GGA-PBEsol run on (1 0 0) o-HfO2 surface (#29), 10.4 Å slab finished: ionization energy = 7.18 eV
GGA-PBEsol run on (11-20) Sr2N surface (#166), 7.6 Å slab finished: ionization energy = 2.19 eV
HSE06@PBE run on BiTaO4 (I41/amd), (110) surface, 10.5 Å film finished: ionization energy = 8.33 eV
HSE06@PBE run on monoclinic GaTe, 2D sheet, 2 ML finished: ionization energy = 5.26 eV [measured: GaTe (C2/m): ionisation energy = 4.95 eV]
HSE run on MgCd3O4 (Amm2), (010) surface, 8.6 Å film finished: ionization energy = 6.15 eV
GGA-PBE run on BiSbSe2Te, 2D sheet finished: ionization energy = 5.33 eV
PBE+D3(BJ) run on (1 0 0) CsNa2BO3 surface (#59), 8.8 Å slab finished: ionization energy = 3.97 eV
GGA-PBEsol run on Y2CSe, slab model of the (11-20) surface, ca. 7 Å thick, in the ordered crystal's own setting, outermost Se sites occupied by Te finished: ionization energy = 3.66 eV